{"compound": "ordered Hf₀.₅Zr₀.₅O₂", "space_group": "Pc, #7", "method": "DFT (PBEsol)", "formation energy per atom [eV atom⁻¹]": -3.61}
{"compound": "Nb₄Ta₃CN₆", "space_group": "I4mm, #107", "method": "HSE06 hybrid DFT", "formation energy per atom [eV atom⁻¹]": -1.00}